Simulation summary

r2SCAN meta-GGA run on β-Si3N4 in P63/m finished: shear modulus μ = 131 GPa, Young's modulus = 336 GPa; vs experimental value: shear modulus 123 GPa (β), Young's modulus 310 GPa (β, ceramic, isotropic polycrystal)
r2SCAN+rVV10 run on potassium zirconium telluride (K₄ZrTe₄) in P4₂/nmc finished: shear modulus μ = 6 GPa, Young's modulus = 15 GPa
r2SCAN meta-GGA run on Ba₃(BO₃)P in P6₃/mmc finished: shear modulus μ = 30 GPa, Young's modulus = 75 GPa
r2SCAN meta-GGA run on V₅Si₃B in P6₃/mcm finished: shear modulus μ = 155 GPa, Young's modulus = 376 GPa
r2SCAN meta-GGA run on Rh2MnPb in Fm-3m finished: shear modulus μ = 51 GPa, Young's modulus = 139 GPa
r2SCAN meta-GGA run on copper ruthenium oxide (CuRuO₄) in Cmmm finished: shear modulus μ = 87 GPa, Young's modulus = 229 GPa
r2SCAN meta-GGA run on manganese aluminum germanide (Mn₂AlGe) in I4mm finished: shear modulus μ = 60 GPa, Young's modulus = 143 GPa
r2SCAN meta-GGA run on Nb5Ge3 in I4/mcm finished: shear modulus μ = 102 GPa, Young's modulus = 260 GPa
r2SCAN meta-GGA run on Sr3AsN in Pm-3m finished: shear modulus μ = 43 GPa, Young's modulus = 101 GPa
GGA-PBEsol run on β-MnO₂ finished: shear modulus μ = 113 GPa, Young's modulus = 293 GPa
r2SCAN meta-GGA run on BeGeAsP in Cc finished: shear modulus μ = 64 GPa, Young's modulus = 154 GPa
r2SCAN meta-GGA run on β-Na₂UO₄ in Pbca finished: shear modulus μ = 32 GPa, Young's modulus = 82 GPa
r2SCAN meta-GGA run on Hf3CuSi3 in C2/m finished: shear modulus μ = 101 GPa, Young's modulus = 252 GPa
r2SCAN meta-GGA run on sodium aluminum titanium oxide (NaAlTiO₄) in Pmc2₁ finished: shear modulus μ = 108 GPa, Young's modulus = 267 GPa
r2SCAN meta-GGA run on Ba₄AsS₂ in Cmcm, NSP calculation finished: shear modulus μ = 16 GPa, Young's modulus = 41.3 GPa
r2SCAN meta-GGA run on copper silicide (Cu₃Si) in P6₃/mmc finished: shear modulus μ = 64 GPa, Young's modulus = 169 GPa
r2SCAN meta-GGA run on iron gallium germanide (FeGaGe) in Fddd finished: shear modulus μ = 57 GPa, Young's modulus = 140 GPa
r2SCAN meta-GGA run on ordered CdTe₀.₂Se₀.₈ in I4̄ finished: shear modulus μ = 15 GPa, Young's modulus = 41 GPa
r2SCAN meta-GGA run on lanthanum nickel arsenide (LaNi₂As₂) in P4/nmm finished: shear modulus μ = 58 GPa, Young's modulus = 151 GPa
r2SCAN meta-GGA run on MgSc6Si2Se14 in P3 finished: shear modulus μ = 30 GPa, Young's modulus = 78 GPa
r2SCAN meta-GGA run on C₆H₁₂PN₃ in R3m finished: shear modulus μ = 5 GPa, Young's modulus = 12 GPa
r2SCAN+U run on lanthanum molybdenum oxide (LaMoO₄) in C2/c finished: shear modulus μ = 55 GPa, Young's modulus = 144 GPa
r2SCAN meta-GGA run on potassium scandium oxide (KScO₂) in R3̄m finished: shear modulus μ = 69 GPa, Young's modulus = 172 GPa
r2SCAN meta-GGA run on scandium hafnium nitride (Sc₃HfN₄) in Cmmm finished: shear modulus μ = 181 GPa, Young's modulus = 430 GPa